Simulation summary

Cd1 S3 Te1 Zn3 (Cm), point defect P_S (site 3 of 3), sublattice concentration 1/12 by r2SCAN (remark: doubtful) -> M_tot per cell 0.126 μB, maximum local spin moment 0.071 μB
Nb2Mn3Ge (R-3m), neutral Mn vacancy, 24-atom cell by HSE06 (remark: doubtful) -> M_tot per cell 31.61 μB